First-principles data

Task: estimate the HSE06 hybrid DFT result for Na3Ag3Sb2 [R-3m, rhombohedral] ([0001] axis strained uniaxially by -1%).
Answer: theoretical smallest direct gap 1.073 eV, energy relative to the unstrained cell 0.328 meV/atom and uniaxial stress, positive in tension -0.398 GPa

Q: What does HSE06 hybrid DFT give for KLi2PS4 [I-42m, tetragonal]?
A: The theoretical smallest direct gap is 3.594 eV, the shear modulus (Hill average) is 17.37 GPa, the Young's modulus (Hill average) is 43.72 GPa, the elastic constant C11 is 58.48 GPa, the elastic constant C12 is 26.10 GPa and the elastic constant C13 is 19.12 GPa.

Task: estimate the WC result for Cs2SiF6 [Fm-3m, cubic].
Answer: theoretical smallest direct gap 7.098 eV

Task: estimate the HSE06 hybrid DFT result for Ra4BiP3H4 [R3m, rhombohedral].
Answer: theoretical smallest direct gap 1.269 eV and hole mass (harmonic mean over directions) 0.279 m_e